First-principles data

r2SCAN+U predicts that La$_{3}$Co$_{2}$O$_{7}$ in Imm2 has a formation energy of -2.81 eV per atom.